DFT results

r²SCAN run on cubic Nb3Pd [Pm-3n, No. 223], (100) facet finished: specific surface energy = 2.46 J/m²
r²SCAN run on cubic NbMnFeAl [F-43m, No. 216], (331) facet finished: specific surface energy = 2.19 J/m²
r²SCAN run on orthorhombic TlMgGaF6 [Imma, No. 74], (301) facet finished: specific surface energy = 0.58 J/m²
r²SCAN run on monoclinic Mg3MoN4 [C2, No. 5], (10-2) facet finished: specific surface energy = 1.21 J/m²